According to optB88-vdW//r2SCAN+rVV10, the reaction O-H* + benzaldehyde → O-(benzaldehyde·H)* on amorphous SiO2 with 4.1 OH per 100 Å² of surface (slab cell with a surface area of 1.45 nm²) (remark: not checked against measurements; one patch of a glass that a learned potential made; the slab has a lower form) has a reaction energy (from the separated reactants to the adsorbed products, with the surface annealed) of -1.01 eV.
According to HSE06, V_O with added F near the a-SiO2/a-InGaZnO4 interface (distance from interface 2 into the amorphous InGaZnO4: 1.2 Å) (remark: one site in one model; includes a wider rearrangement of the stack; a lower structure may be missing; not checked against measurements) has a binding energy (positive if bound) relative to a free F atom (Fermi level at the VBM of amorphous InGaZnO4) of 3.10 eV and a binding energy (positive if bound) relative to a free F atom (Fermi level at mid-gap of amorphous InGaZnO4) of 4.41 eV.
According to HSE06, In on Hf's site in monoclinic HfO2 (space group P21/c) (charge 0, spin 1/2, about C1 symmetry, nucleus: In with 7 O at 2.09 to 2.49 Å, part of the defect, 2.49 Å from the atom with the most spin) (remark: a lower, rearranged state exists; the isotropic part lacks core polarization) has a principal ¹¹⁵In hyperfine value (smallest in size) of -125 MHz, a principal ¹¹⁵In hyperfine value (middle in size) of -133 MHz and a principal ¹¹⁵In hyperfine value (largest in size) of -134 MHz.
According to binary-encounter-Bethe (BEB) theory on Hartree-Fock orbitals with an ωB97M-V threshold, gaseous Te(iPr)F (name: fluoro(isopropyl)tellurium) (remark: not checked against measurements) has a total electron-impact ionization cross section at 10 eV of 0.526 Å², a total electron-impact ionization cross section at 12 eV of 1.24 Å², a total electron-impact ionization cross section at 15 eV of 2.42 Å², a total electron-impact ionization cross section at 20 eV of 5.10 Å², a total electron-impact ionization cross section at 30 eV of 9.20 Å² and a total electron-impact ionization cross section at 50 eV of 12.6 Å².
At the r2SCAN level, an O atom (bonded to 2 In and 1 Ga; 2.96 Å from the defect) at an O vacancy holding one H (charge -1; as H on metal; the missing O was bonded to 3 In and 1 Zn; nearest metals Zn at 1.5 Å, Zn at 1.7 Å, Zn at 1.8 Å, Zn at 2.4 Å and Zn at 3.2 Å) in InGaZnO4 in the amorphous phase (remark: not checked against measurements; a learned potential made the glass; metals trap two of the electrons, and in HSE06 such forms are almost never as stable as charge +1; includes a lasting rearrangement of the glass; without the cell's charged background, about 0.2 eV higher per unit of positive charge; with the core hole its sign may differ) shows an initial-state O 1s binding-energy shift (relative to its element's mean in the defect-free film) of 0.12 eV and an initial-state O 1s binding-energy shift (relative to the same atom without the defect) of 0.29 eV.
At the HSE06 level, an O atom (bonded to 2 Si at 1.59 to 1.65 Å with an angle of 157°; 2.5 Å from the defect's centre; at the Si/SiO2 interface at the channel's upper face) at interstitial H (charge +1; 0.7 Å into the Si from the Si/SiO2 interface at the channel's upper face) in a stack of HfO2/SiO2 on Si(001) (remark: one small model of the interface) shows an intrinsic-atomic-orbital (IAO) charge of O (ground state) of -0.90 e.
At the RPBE level, diffusive transport of Cl in a bulk bcc W matrix (remark: the same calculation in r2SCAN missed its lab check) shows a migration barrier of the pair of substitutional Cl and a vacancy on W sites of 2.60 eV and a migration barrier of the Cl interstitial or interstitialcy of 0.09 eV.
At the HSE06 on r2SCAN+rVV10 geometries level, antipolar orthorhombic (Pbca) Hf0.5Zr0.5O2 with Lu on 3.12% of the cation sites and Ta on 3.12% of the cation sites (stress-free, one quasi-random Hf15Zr15LuTaO64 cell) (remark: not checked against measurements) shows a calculated band gap (counting any defect levels) of 5.36 eV.
At the transition-state theory on r2SCAN+rVV10 level, the etch step (*Si)2(*SiH)Si(NH2) + HF(g) + H2O(g) → (*Si)(*SiH)SiF(NH2) + *SiH + H2O(g) (HF breaking the Si-Si back bond, with H2O as the proton's relay) on dimerized Si(100)-(2×1) with one NH2 at the same end of every dimer in the row and one H at the opposite end (1.18 nm² slab model) (remark: this method missed its lab check on barriers) shows a log10 of the rate constant of crossing the barrier in s⁻¹ (from the adsorbed state, 25 °C) of -17.7, a log10 of the rate constant of crossing the barrier in s⁻¹ (from the adsorbed state, 250 °C) of -4.9 and a log10 of the rate constant of crossing the barrier in s⁻¹ (from the adsorbed state, 600 °C) of 1.9.
According to ωB97M-V//ωB97X-D3(BJ), gaseous GaF2(PMe3) (name: difluoro(trimethylphosphine)gallium) (remark: not checked against measurements) has an adiabatic ionization energy of 6.17 eV.
According to HSE06 ΔSCF on r2SCAN geometries, an O atom (neighbours Ga at 1.80 Å (which has 4 O), Ga at 1.84 Å (4 O), Zn at 2.07 Å (4 O)) in a-In–Ga–Zn–O with cation ratio In:Ga:Zn = 1:1:2 (quenched sample no. 2, free of defects) (remark: not checked against measurements; a learned potential made the glass) has a core-level O 1s binding-energy shift (relative to its element's mean in the defect-free film) of 0.48 eV.
At the PBE0-D3(BJ)//ωB97X-D3(BJ) level, the gas-phase DEA channel Zr(NH2)4 + e⁻ → Zr(NH2)3⁻ + NH2 (remark: not checked against measurements) shows a thermochemical threshold energy at 0 K of 4.07 eV.
At the r2SCAN+rVV10 level, a gain peak (mostly the twist of NH2 bonded to two Si; the lower in wavenumber of 2 such) in the infrared difference spectrum (after less before, reacting groups only, field normal to the surface, 20 cm-1 line width) of the step N-MoF5* + N2H4 → N-MoF4(NHNH2)* + HF (earlier: MoF6 binds at N-H and loses F as HF; one surface proton had also moved) on β-Si3N4(0001) covered with NH2 (6.0 nm⁻²) and NH (6.0 nm⁻²) (A_cell = 1.5 nm²) (remark: such values missed their lab check in r2SCAN+rVV10; the product may have lower forms) shows a harmonic wavenumber of 1087 cm-1.
At the rev-vdW-DF2 level, an adatom of S on free-standing monolayer WS2 (2H) under 2% biaxial compression (remark: not checked against measurements) shows a formation energy when neutral (from α-S) of 1.20 eV, a formation energy when neutral (W-rich) of 2.43 eV and a formation energy when neutral (S-rich) of 1.20 eV.
According to PBEsol, the Σ5 (001) twist grain boundary in rock-salt ZrN (remark: not checked against measurements; the cut leaves faces that lie above the crystal's plain ones) has a work of separation of 1.65 J/m².
According to RPBE, 4-atom Sb cluster on the Ru(0001) surface (unreacted adsorbed state) (remark: the same calculation in r2SCAN+rVV10 missed its lab check; a larger cell may hold a lower, longer shape) has an energy of the heaped or upright form less the flat-lying form of 2.93 eV.
At the rev-vdW-DF2 level, *CH3CH2CH2CH2 → *CH3CH2CH2CH + *H over Rh(111) (remark: this method missed its lab check) shows an activation barrier from the adsorbed reactant of 0.35 eV.
According to r2SCAN+rVV10, a (10-10)-cut slab of B4 (wurtzite, P63mc) ZnO with 4 cationic layers and vacuum on both sides (unpassivated) (remark: not checked against measurements) has a mean bond length in cation layer 1 (counted from the surface, mean of both faces) of 1.922 Å and a mean bond length in cation layer 2 (counted from the surface, mean of both faces) of 1.968 Å.
At the r2SCAN+rVV10 level, rutile-type TiO2 with 2 substitutional Al on the Ti sublattice and 1 vacancy on the O sublattice per 8-formula-unit cell ((100) epilayer commensurately strained on RuO2, most stable atomic arrangement identified, sp. gr. P1, crystallographic axes of ideal rutile) (remark: this method missed its lab check; functionals give different space groups; the cell is polar, so this may be a frozen ferroelectric's response; r2SCAN+rVV10 missed a lab check of how strain shifts anatase's soft mode; undoped rutile TiO2 comes out much too soft) shows a soft-mode frequency along a of 257 cm-1, a soft-mode frequency along b of 257 cm-1, a soft-mode frequency along c of 134 cm-1, a soft-mode share of the ionic permittivity along a of 0.19, a soft-mode share of the ionic permittivity along b of 0.19 and a soft-mode share of the ionic permittivity along c of 0.28.
At the rev-vdW-DF2//r2SCAN+rVV10 level, the reaction [C6H5N]H* + Ru(EtCp)2 → [C6H5N]Ru(EtCp)* + EtCpH (Ru(EtCp)2 = bis(ethylcyclopentadienyl)ruthenium) at a full inhibitor layer of aniline (bound by aniline + OH* → C6H6N* + H2O; 2.7 per nm²) on amorphous TiO2 with 4.1 OH per 100 Å² of surface (slab cell with a surface area of 1.46 nm²) (remark: not checked against measurements; one patch of a glass that a learned potential made) shows a reaction energy (from the separated reactants to the adsorbed products) of 0.55 eV.
At the r2SCAN level, an O atom (bonded to 3 Ga; 3.38 Å from the defect) at an O vacancy holding one H (charge -1; as H on metal; the missing O was bonded to 3 Ga; nearest metals Ga at 1.9 Å, Ga at 2.0 Å, Ga at 2.6 Å, Ga at 3.2 Å and Ga at 3.4 Å) in non-crystalline In-Ga oxide of metal composition In:Ga = 1:5 (remark: such values missed their lab check; a learned potential made the glass; metals trap two of the electrons, and in HSE06 such forms are almost never as stable as charge +1) shows a quadrupole coupling C_Q of ¹⁷O of 5.48 MHz and a field-gradient asymmetry η of 0.56.
According to RPBE, O substituting for Co in an off-center position in CoSi (space group #198) (remark: not checked against measurements; it's magnetic in only some functionals) has a formation energy relative to that of O's most stable site (extreme Co-rich limit, where a native defect costs no energy) of 1.00 eV, a formation energy relative to that of O's most stable site (extreme Si-rich limit, where a native defect costs no energy) of 0.00 eV and a formation energy relative to that of O's most stable site (chemical potentials midway between their two extremes) of 0.00 eV.
According to r2SCAN, the (101)[010] symmetric tilt grain boundary in C11b WSi2 (elongated normal to the grain boundary at 0 K with transverse dimensions constrained, 24-site bicrystal of least width 3.2 Å, boundaries separated by 12 Å, 450 eV plane-wave cutoff, strain based on the clean bicrystal's length, positive values tensile) has a normal stress (at 0% strain) of 0.2 GPa, a normal stress (at 3% strain) of 13.2 GPa, a normal stress (at 6% strain) of 23.6 GPa, a normal stress (at 9% strain) of 31.6 GPa, a normal stress (at 12% strain) of 37.3 GPa and a normal stress (at 15% strain) of 40.7 GPa.
At the r2SCAN ΔSCF on r2SCAN+rVV10 geometries level, a surface O atom (bonded to 2 Al; 3.7 Å below the adsorbate-free surface's top heavy atom) beside reacted H2O (split into OH (on Al) and H (on O)) on bare amorphous Al2O3 substrate (adsorbate coverage of 0.90 per nm²) (remark: one small patch, and a learned potential made the glass; other products may be lower) shows a core-level O 1s binding energy (from the vacuum level of the adsorbate-free surface, calibrated to one measured line) of 535.55 eV, a core-level O 1s binding-energy shift (relative to the substrate's own line) of -1.32 eV, an initial-state part of the O 1s shift (relative to the substrate's own line) of -1.27 eV and a final-state (screening) part of the O 1s shift (relative to the substrate's own line) of -0.05 eV.
At the HSE06 level, wurtzite AlN doped with Hf (6.25% of cation sites), charge-compensated by cation vacancies (2.08% of cation sites) (fully relaxed, single Al44Hf3N48 SQS) shows a static permittivity perpendicular to c (at fixed strain) of 8.21 and a static permittivity along c (at fixed strain) of 9.98.
At the transition-state theory on rev-vdW-DF2//r2SCAN+rVV10 level, the etch step *ReF3 + *F → ReF4(g) (the Re is an adatom, and takes F from the terrace) on Re(0001) with 1.0 F per nm² on its terrace (1.05 nm² cell) (remark: not checked against measurements; a higher saddle may lie on the way; the products lie above the transition state) shows a log10 of the rate constant of crossing the barrier in s⁻¹ (25 °C) of 0.1, a log10 of the rate constant of crossing the barrier in s⁻¹ (250 °C) of 5.6 and a log10 of the rate constant of crossing the barrier in s⁻¹ (600 °C) of 8.5.
At the optB88-vdW//rev-vdW-DF2 level, atomic O adsorbed on Mo(110) precovered with 1.7 PhEt per nm² (1.75 nm² cell, PhEt: ethylbenzene) (remark: the same calculation in rev-vdW-DF2 missed its lab check on clean surfaces; the search may have missed a lower arrangement of the layer) shows a formation energy (against H2O(g) and H2(g)) of -1.97 eV.
At the PBE0-D3(BJ)//ωB97X-D3(BJ) level, the reactant complex of the gas-phase oxidative addition RhCp + CH3OH → RhH(CH3O)Cp (spin multiplicity 3) (remark: not checked against measurements) shows an enthalpy at 298 K relative to the separated reactants of -63.3 kJ/mol.
At the rev-vdW-DF2 level, the reaction AlH(CH3)2Cl* → AlH(CH3)Cl* + CH3* on Al/Rh-terminated RhAl(110) (remark: this method missed its lab check; a bond is so stretched that an adsorbate may be little more than its pieces; only an estimate, as no saddle converged; the top lies below the separated reactants or products) shows an activation barrier from the adsorbed reactant of -0.01 eV.
At the r2SCAN level, an O atom (bonded to 1 In and 3 Zn; 3.97 Å from the defect) at an O vacancy holding one H (charge -1; as H on metal; the missing O was bonded to 1 In, 1 Ga and 2 Zn; nearest metals Zn at 1.6 Å, In at 1.6 Å, Zn at 2.1 Å, Zn at 2.4 Å and Ga at 2.9 Å) in amorphous In-Ga-Zn oxide (In:Ga:Zn = 1:1:4) (remark: not checked against measurements; a learned potential made the glass; it may ionize in a larger cell; metals trap two of the electrons, and in HSE06 such forms are almost never as stable as charge +1; without the cell's charged background, about 0.2 eV higher per unit of positive charge; with the core hole its sign may differ) shows an initial-state O 1s binding-energy shift (relative to its element's mean in the defect-free film) of -0.38 eV and an initial-state O 1s binding-energy shift (relative to the same atom without the defect) of 0.02 eV.
At the r2SCAN+rVV10 level, HfO2:Mn (Pca2₁, 3.12% cation-site substitution, 1.56% of O sites vacant for charge balance) (zero stress, single Hf31MnO63 SQS cell, homogeneous polarization switching with polar and spacer layers interchanged) (remark: not checked against measurements; another path to the same state is lower) shows a switching barrier of 101.3 meV per formula unit.
At the PBE0-D3(BJ)//ωB97X-D3(BJ) level, the gas-phase dissociative electron attachment e⁻ + TiMeF3 → TiF3 + CH3⁻ (remark: not checked against measurements) shows a thermochemical threshold energy at 0 K of 2.48 eV.